barium zinc germanide BaZnGe₃ (space group I4mm, tetragonal) by r²SCAN+SOC => V/N 22.6 Å³/atom
W₃Se₂Te₄ (space group P6̄m2, hexagonal), -2.4% uniaxial strain along [0001] by r²SCAN+rVV10 => V/N 24.2 Å³/atom
AgAuBr₂Cl₂ (space group P1̄, triclinic) by r²SCAN+D3(BJ) => V/N 26.0 Å³/atom
Ru-Al compound RuAl₂ (space group Fddd, orthorhombic), -1% biaxial strain in the (100) plane by DFT-HSE06 => V/N 13.4 Å³/atom